[LAK on r2SCAN geometries] indium zinc oxide (amorphous, 5 In per 1 Zn), In atom (bonded to 6 O at 2.04 to 2.41 Å), pristine structure from quench run 7 (remark: such values missed their lab check, which had only other elements; a learned potential made the glass): quadrupole coupling C_Q of ¹¹⁵In = -288 MHz